Calculated properties

CrPt12Ga3 (P4/mmm) / r2SCAN / calculated electronic band gap E_g with SOC included 0.00 eV
ordered Hf0.75Ti0.25Bi (Pmmn) / r2SCAN+rVV10 / calculated electronic band gap E_g with SOC included 0.00 eV
Ba8Bi3PBr4 (R-3m) / r2SCAN+rVV10 / calculated electronic band gap E_g with SOC included 0.53 eV
Ta6NiRh (Pm-3) / r2SCAN / calculated electronic band gap E_g with SOC included 0.00 eV
Sr4PdBi8 (Pmm2) / r2SCAN+rVV10 / calculated electronic band gap E_g with SOC included 0.00 eV
GeTe2 (Ibam) / r2SCAN+rVV10 / calculated electronic band gap E_g with SOC included 0.00 eV [observed: GeTe2 (amorphous): optical gap 0.85 eV (film, as-deposited by vacuum evaporation, Tauc plot)]
CeHf7O16 (P-1) / HSE06 / calculated electronic band gap E_g with SOC included 3.74 eV
ScNi5Sb (P4/mmm) / HSE06 / calculated electronic band gap E_g with SOC included 0.00 eV
LaSnS (P4/nmm) / HSE06 / calculated electronic band gap E_g with SOC included 0.00 eV
Ca2SnP (Cmcm) / HSE06 / calculated electronic band gap E_g with SOC included 0.00 eV
K2PuTa2O7 (I4/mmm) / r2SCAN / calculated electronic band gap E_g with SOC included 0.00 eV
Y5Si2Sb (I4/mcm) / r2SCAN / calculated electronic band gap E_g with SOC included 0.00 eV